Calculated properties

[r2SCAN] Li2ThCl6 [P-31m]: rigidity modulus = 15 GPa, Young's modulus of elasticity = 38 GPa
[r2SCAN+rVV10] Ba3SiO5 [I4/mcm]: rigidity modulus = 43 GPa, Young's modulus of elasticity = 111 GPa
[r2SCAN] Sc2Mg2Hf [I4/mmm]: rigidity modulus = 38 GPa, Young's modulus of elasticity = 93 GPa
[r2SCAN+rVV10] BaYCuTe3 [Cmcm]: rigidity modulus = 21 GPa, Young's modulus of elasticity = 55 GPa
[r2SCAN] BaMo2O4(PO4)2 [P2_1/c]: rigidity modulus = 38 GPa, Young's modulus of elasticity = 95 GPa
[r2SCAN] Ca2LuRuO6 [P2_1/c]: rigidity modulus = 83 GPa, Young's modulus of elasticity = 212 GPa
[r2SCAN] La3BiSe2 [P-3m1]: rigidity modulus = 34 GPa, Young's modulus of elasticity = 87 GPa
[r2SCAN] Ti3O [R-3c], nonmagnetic calculation: rigidity modulus = 66.4 GPa, Young's modulus of elasticity = 176 GPa